Computed values

| compound | symmetry | method | enthalpy of formation [eV/atom] |
|---|---|---|---|
| Y2B3C2 | Cmmm | r2SCAN | -0.61 |
| CoIr3Be3 | R-3 | r2SCAN | -0.43 |
| KSnF5 | C2221 | PBE | -2.63 |
| Au$_{2}$Lu$_{5}$Na$_{3}$O$_{10}$ | R-3m, rhombohedral | r2SCAN | -2.80 |
| Cu$_{2}$BaO$_{4}$ | Cmmm, orthorhombic | r2SCAN | -1.45 |
| BeThN2 | R-3m | r2SCAN | -1.47 |
| SnBa$_{2}$Br$_{3}$Cl$_{3}$ | P31m, trigonal | HSEsol | -2.07 |
| V$_{2}$SiO$_{4}$ | Fd-3m, cubic | PBE | -1.99 |